According to WC, cubic La3SnO in Pm-3m (-1.6% biaxial strain in the (001) plane) has a DOS within ~0.2 eV of EF of 1.005 states/eV per atom.

At the r2SCAN level, cubic MgYPdAg in F-43m shows a DOS within ~0.2 eV of EF of 0.622 states/eV per atom, an average vF of 6.222 10⁵ m/s, a direction-averaged ωp of 6.109 eV and a product of resistivity and electron mean free path, averaged over directions of 9.403 10⁻¹⁶ Ω m².

At the r²SCAN+SOC level, hexagonal iridium diboride in P6_3/mmc shows a DOS within ~0.2 eV of EF of 0.380 states/eV per atom.

At the PBEsol level, Ag2Au in I4/mmm (on the lattice of Pd2Au) shows a DOS within ~0.2 eV of EF of 0.267 states/eV per atom and an average vF of 11.90 10⁵ m/s.

At the revTPSS level, Ba2ZnAl7 in P-4m2 (remark: doubtful) shows a DOS within ~0.2 eV of EF of 0.304 states/eV per atom.

According to PBEsol+U, tetragonal NaCa3Zn2 in P4mm has a DOS within ~0.2 eV of EF of 0.727 states/eV per atom.

At the LDA level, tetragonal SrCd2Ge2 in I4/mmm shows a DOS within ~0.2 eV of EF of 0.393 states/eV per atom.

At the LDA (VWN) level, Sc2As in P4/nmm shows a DOS within ~0.2 eV of EF of 0.804 states/eV per atom.

At the TASK level, hexagonal MoRhNi in P6_3/mmc shows a DOS within ~0.2 eV of EF of 0.907 states/eV per atom, a spin polarization P close to the Fermi level of 62.14 % and a highest spin magnetic moment among all atomic sites of 0.693 Bohr magnetons.

At the vdW-DF-cx level, orthorhombic PdB in Cmcm shows a DOS within ~0.2 eV of EF of 0.343 states/eV per atom and an average vF of 5.412 10⁵ m/s.

According to TPSS, Ba2Ag2SnAs in P-6m2 has a DOS within ~0.2 eV of EF of 0.545 states/eV per atom.

At the HSE06 level, tetragonal AuCu2Zn in P4/mmm shows a DOS within ~0.2 eV of EF of 0.234 states/eV per atom, an average vF of 13.02 10⁵ m/s, a modulus of rigidity (Hill average) of 42.99 GPa, an E_VRH of 115.9 GPa, a C11 of 161.1 GPa and a C12 of 110.7 GPa.

At the PBEsol+SOC level, rhombohedral Hf2Cu3Ga in R-3m (remark: doubtful: a missing or small moment may come from starting with too little spin, or none) shows a DOS within ~0.2 eV of EF of 1.375 states/eV per atom and a highest spin magnetic moment among all atomic sites of 0.001 Bohr magnetons.

At the HSE06 level, cubic SnPtGe in F-43m shows a DOS within ~0.2 eV of EF of 0.297 states/eV per atom and an average vF of 9.533 10⁵ m/s.

According to vdW-DF2, tetragonal RuNiSi2 in P4mm has a DOS within ~0.2 eV of EF of 0.506 states/eV per atom, an average vF of 2.479 10⁵ m/s, a direction-averaged ωp of 3.219 eV, a Drude plasma frequency for light polarized in the basal plane of 2.894 eV, a free-carrier plasma energy in the c direction of 3.787 eV and a product of resistivity and electron mean free path, averaged over directions of 17.41 10⁻¹⁶ Ω m².

According to r2SCAN, cubic TaMoW2 in Fm-3m has a DOS within ~0.2 eV of EF of 0.389 states/eV per atom, a modulus of rigidity (Hill average) of 119.1 GPa, an E_VRH of 312.9 GPa, a C11 of 472.4 GPa, a C12 of 182.5 GPa and a C44 of 104.5 GPa.

According to HISS, tetragonal MgRh2NiC in P4/mmm (-2.4% biaxial strain in the (110) plane) has a DOS within ~0.2 eV of EF of 0.072 states/eV per atom, a total energy per atom referenced to zero strain of 18.20 meV per atom and a ⟨σ∥⟩ (tension positive) of -10.40 GPa.

At the AM05+SOC level, hexagonal Zr4In3 in P6/mmm shows a DOS within ~0.2 eV of EF of 0.408 states/eV per atom.

According to LDA, 4H-silver (+1.2% uniaxial strain along [11-20]) has a DOS within ~0.2 eV of EF of 0.267 states/eV per atom, an average vF of 13.62 10⁵ m/s, a total energy per atom referenced to zero strain of 0.765 meV per atom and a σ (uniaxial, tension positive) of 1.292 GPa.

At the r²SCAN+rVV10 level, NbMoN in P4/nmm (-2% biaxial strain in the (001) plane) shows a DOS within ~0.2 eV of EF of 0.261 states/eV per atom, a total energy per atom referenced to zero strain of 22.23 meV per atom and a ⟨σ∥⟩ (tension positive) of -14.66 GPa.

According to r²SCAN+SOC, trigonal Mg2Y3Al in P-3m1 (on the lattice of Mg2Y3In) has a DOS within ~0.2 eV of EF of 0.873 states/eV per atom.

At the N12 level, SnGePAs in R3m (on the lattice of ZnGePAs) shows a DOS within ~0.2 eV of EF of 0.635 states/eV per atom and an average vF of 6.676 10⁵ m/s.

According to r²SCAN+SOC, monoclinic KAgAsCl6 in C2 (remark: doubtful: the average over energy may be far from the value at the Fermi level itself, and can even change the other way) has a DOS within ~0.2 eV of EF of 0.581 states/eV per atom.

At the r2SCAN level, tetragonal SrPb2Bi in P4/mmm (+1.6% biaxial strain in the (110) plane) (remark: doubtful) shows a DOS within ~0.2 eV of EF of 0.568 states/eV per atom.

At the HSE06 level, tetragonal Cu2PdZn4 in I4/mmm shows a DOS within ~0.2 eV of EF of 0.202 states/eV per atom, a modulus of rigidity (Hill average) of 40.58 GPa, an E_VRH of 107.4 GPa, a C11 of 163.5 GPa, a C12 of 47.72 GPa and a C13 of 92.99 GPa.

At the HSE06 level, tetragonal Ag2CdVTe4 in I-42m (-0.5% uniaxial strain along [001]) shows a DOS within ~0.2 eV of EF of 0.287 states/eV per atom, a spin polarization P close to the Fermi level of 63.42 %, a highest spin magnetic moment among all atomic sites of 2.006 Bohr magnetons, a total energy per atom referenced to zero strain of 0.042 meV per atom and a σ (uniaxial, tension positive) of -0.095 GPa.

At the PBEsol level, tetragonal ZrPt8 in I4/mmm shows a DOS within ~0.2 eV of EF of 0.912 states/eV per atom.

According to PBEsol, trigonal Ga3NPSb in P3m1 (at 8 GPa) (remark: doubtful) has a DOS within ~0.2 eV of EF of 0.206 states/eV per atom.

At the OFR2 level, tetragonal BaPt2Zn2 in I4/mmm shows a DOS within ~0.2 eV of EF of 0.362 states/eV per atom.

At the LDA level, PtAu2 in Cmcm shows a DOS within ~0.2 eV of EF of 0.394 states/eV per atom.

According to AM05+U, tetragonal GdIr2Ga2 in I4/mmm has a DOS within ~0.2 eV of EF of 0.477 states/eV per atom, a spin polarization P close to the Fermi level of -6.70 % and a highest spin magnetic moment among all atomic sites of 6.937 Bohr magnetons.

At the HSE06 level, orthorhombic IrNi5 in Cmmm (-1.5% biaxial strain in the (010) plane) (remark: doubtful: the cell isn't fully relaxed) shows a DOS within ~0.2 eV of EF of 0.244 states/eV per atom, a spin polarization P close to the Fermi level of -2.16 %, a highest spin magnetic moment among all atomic sites of 1.042 Bohr magnetons, a total energy per atom referenced to zero strain of 3.677 meV per atom and a ⟨σ∥⟩ (tension positive) of -2.622 GPa.